Calculated properties

Task: estimate the r²SCAN result for Be-doped polar orthorhombic HfO<sub>2</sub> (Pca2₁) with Be on 3.12% of cation sites and charge-compensating vacancies on 1.56% of O sites (in-plane lattice fixed to the polar phase's (111) plane at +2% biaxial strain, most stable orientation of this phase, one Hf<sub>31</sub>BeO<sub>63</sub> special quasirandom structure) (remark: not checked against measurements).
Answer: energy relative to the polar Pca21 film 0.2 meV per formula unit